| compound | symmetry | case | functional | result |
|---|---|---|---|---|
| tetragonal ScAg₈ | I4/mmm, tetragonal | - | PET-OMat-S (machine-learned potential) | G_VRH 20.95 GPa; Hill-averaged Young's modulus 58.19 GPa; elastic stiffness constant C11 120.6 GPa; elastic stiffness constant C12 55.61 GPa; elastic stiffness constant C13 83.15 GPa; elastic stiffness constant C33 102.3 GPa |
| α-B₂O₃ | P3₁21, trigonal | neutral interstitial F, 45-atom supercell, B-rich conditions | SevenNet-l3i5 (machine-learned potential) | E_form 0.09 eV |